Simulation summary

crystal & symmetry & system & functional & remark & formation energy E_f [eV] \\
\hline
ZnCd2Hg3S3Te3 & Cm & neutral Ar interstitial, 36-atom cell, from the pure elements & r²SCAN+D4 & doubtful: it includes the strain energy of another functional's geometry & 1.4 \\